SrGe2I6 (C2/m), +1% biaxial strain in the (001) plane by r2SCAN+rVV10 → longest I–neighbour distance in the first coordination sphere 3.280 Å, strain along the (001) plane normal -0.987 %
wurtzite InN, (0001) in-plane biaxial strain of +2.25% by PBEsol → min. optical phonon freq. at Γ (imag. as negative) 88.21 cm-1
MnPt9Au2 (P4/mmm) by LDA → atomic volume 14.9 Å³ per atom
NiCo2Ta (I-4m2), +4.5% shear, axes [100] and [001] by HSE06 → electronic density of states near the Fermi level (within about 0.2 eV) 0.327 states/eV per atom, spin polarisation of the electronic states near the Fermi level -16.96 %, maximum spin magnetic moment on a single atom 2.017 Bohr magnetons, E_strained − E_unstrained 10.45 meV per atom, shear stress τ 5.883 GPa
C4H16Cl6N2Pt (Immm), -2.4% uniaxial strain along [100], other dimensions held by GW (G0W0 from r2SCAN) → calculated direct band gap 4.955 eV
Cs2GeClBr3 (Immm) by PBEsol → median of the optical transition energies 5.259 eV
WVSe2Te2 (P-6m2) by rev-vdW-DF2 → atomic volume 22.7 Å³ per atom
Zn4RuLu (F-43m) by HISS → calculated energy band gap 0.00 eV